thermal ALD of RuAl on Al/Ru-terminated RuAl(110) from RuO4, then Al(CH3)3, doses: 10 Pa for 2 s then 100 Pa for 10 s, with 5 s purges
functional: a mean-field microkinetic model on r2SCAN+rVV10//rev-vdW-DF2 (worse than guessing on published processes)
remark: this model missed its lab check; saturation is unsure, as dense layers rebuild the surface; the slab's lower magnetic state isn't used; no growth of RuAl, with solid Al2O3 favoured; that may be false, as this functional puts deposition too far uphill
net Al deposition per ALD cycle at 400 °C: 0.00 atoms/nm²
net Ru deposition per ALD cycle at 400 °C: 0.00 atoms/nm²

three-pulse thermal ALD process for Al3Ta with TaBr5 first, Al(CH3)2Cl second and H2 third on Al-terminated Al3Ta(110), doses: 10 Pa for 2 s then 100 Pa for 10 s then 100 Pa for 10 s, with 5 s purges
functional: a mean-field microkinetic model on optB88-vdW//rev-vdW-DF2 (worse than guessing on published processes)
remark: this model missed its lab check; saturation is unsure, as dense layers rebuild the surface; self-limited growth, off the film's composition, with solid C favoured; the amount may depend on the film's assumed reach
net Al deposition per ALD cycle at 300 °C: 0.32 atoms/nm²